First-principles data

Task: estimate the DFT (PBEsol) result for CoNiAl<sub>3</sub> intermetallic in Imm2.
Answer: density of states within about 0.2 eV of the Fermi level 0.603 states/eV per atom

Q: What does DFT (PBEsol) give for Co<sub>2</sub>Ti<sub>3</sub>Al<sub>3</sub> intermetallic in P4/mmm?
A: The density of states within about 0.2 eV of the Fermi level is 0.704 states/eV per atom.

Q: What does AM05 give for TiNb2In in P42/mmc?
A: The density of states within about 0.2 eV of the Fermi level is 1.456 states/eV per atom.

Task: estimate the DFT-LDA result for RuNiCu3Al5 in P4mm.
Answer: density of states within about 0.2 eV of the Fermi level 0.221 states/eV per atom